Simulation summary

Formula & Space group & Method & Remark & Formation enthalpy [eV per atom] \\
\hline
MnFe2Pt & I4/mmm & OFR2 & not the ground state; doubtful: it includes the strain energy of another functional's geometry & -0.1 \\